1. Na2HOCl (space group P21/m): MACE-MPA-0 (machine-learned potential) Voigt–Reuss–Hill shear modulus 7.78 GPa, Young's modulus (Voigt–Reuss–Hill average) 21.04 GPa, ν (Hill average) 0.353, vL (polycrystal) 4.080 km s⁻¹, vt (polycrystal) 1.944 km s⁻¹, Debye temperature ΘD from the average sound velocity 258.9 K
2. rhombohedral mercury gallium bismuth selenide (HgGa4Bi4Se) (space group R3m): PBEsol Voigt–Reuss–Hill shear modulus 18.45 GPa, Young's modulus (Voigt–Reuss–Hill average) 48.34 GPa, C11 68.87 GPa, C12 30.71 GPa, C13 26.41 GPa, C33 76.20 GPa
3. tetragonal As1 La2 Se1 (space group P4/mmm): PET-OMat-S (machine-learned potential) Voigt–Reuss–Hill shear modulus 35.78 GPa, Young's modulus (Voigt–Reuss–Hill average) 91.32 GPa, C11 112.8 GPa, C12 69.02 GPa, C13 20.34 GPa, C33 166.5 GPa
4. orthorhombic As1 In5 N1 P3 (space group Imm2): PET-OMAD-S (machine-learned potential) Voigt–Reuss–Hill shear modulus 31.16 GPa, Young's modulus (Voigt–Reuss–Hill average) 81.69 GPa, ν (Hill average) 0.311, HV (empirical estimate) 4.706 GPa, vL (polycrystal) 4.617 km s⁻¹, vt (polycrystal) 2.420 km s⁻¹
5. orthorhombic calcium bismuth nitride (CaBiN) (space group Pmmn): PET-OMAD-S (machine-learned potential) Voigt–Reuss–Hill shear modulus 25.72 GPa, Young's modulus (Voigt–Reuss–Hill average) 66.35 GPa, ν (Hill average) 0.289, vL (polycrystal) 3.534 km s⁻¹, vt (polycrystal) 1.923 km s⁻¹, Debye temperature ΘD from the average sound velocity 231.8 K
6. monoclinic yttrium scandium nitride (YSc5N4) (space group C2/m): PET-OMat-S (machine-learned potential) Voigt–Reuss–Hill shear modulus 67.59 GPa, Young's modulus (Voigt–Reuss–Hill average) 168.7 GPa, highest Γ-point phonon frequency of the simulation cell 538.4 cm-1, enthalpy of mixing ΔH_mix from the P-3m1 end members Sc3N2 and Y3N2 28.98 meV per atom, ν (Hill average) 0.248, vL (polycrystal) 7.019 km s⁻¹
7. rhombohedral Ge3 Pb2 Si1 Sn4 (space group R3m): PET-OMAD-S (machine-learned potential) Voigt–Reuss–Hill shear modulus 17.20 GPa, Young's modulus (Voigt–Reuss–Hill average) 45.59 GPa, C11 66.78 GPa, C12 31.09 GPa, C13 29.08 GPa, C33 79.76 GPa
8. hexagonal As1 N2 S1 Zr4 (space group P-6m2): MACE-MPA-0 (machine-learned potential) Voigt–Reuss–Hill shear modulus 82.30 GPa, Young's modulus (Voigt–Reuss–Hill average) 208.6 GPa, C11 235.3 GPa, C12 89.80 GPa, C13 108.5 GPa, C33 268.8 GPa
9. La4NiGa3 (space group Pmm2): PET-OMat-S (machine-learned potential) Voigt–Reuss–Hill shear modulus 13.70 GPa, Young's modulus (Voigt–Reuss–Hill average) 37.66 GPa, ν (Hill average) 0.374, vL (polycrystal) 3.257 km s⁻¹, vt (polycrystal) 1.460 km s⁻¹, Debye temperature ΘD from the average sound velocity 164.3 K
10. tetragonal intermetallic Y6ZnHg3In2 (space group I4mm): PET-OMat-S (machine-learned potential) Voigt–Reuss–Hill shear modulus 23.74 GPa, Young's modulus (Voigt–Reuss–Hill average) 62.88 GPa, highest Γ-point phonon frequency of the simulation cell 170.6 cm-1, enthalpy of mixing ΔH_mix from the P4/mmm end members Y3Zn2In and Y3Hg2In 6.782 meV per atom, ν (Hill average) 0.324, vL (polycrystal) 3.443 km s⁻¹
11. tetragonal Bi1 O1 P1 Sr4 (space group I4mm): PBEsol Voigt–Reuss–Hill shear modulus 28.46 GPa, Young's modulus (Voigt–Reuss–Hill average) 70.31 GPa, C11 87.50 GPa, C12 27.90 GPa, C13 22.67 GPa
12. monoclinic magnesium vanadium oxide (Mg2VO3) (space group C2/m): r²SCAN Voigt–Reuss–Hill shear modulus 126.4 GPa, Young's modulus (Voigt–Reuss–Hill average) 305.5 GPa, maximum local spin moment 2.283 μ_B, ν (Hill average) 0.209, vL (polycrystal) 8.927 km s⁻¹, vt (polycrystal) 5.416 km s⁻¹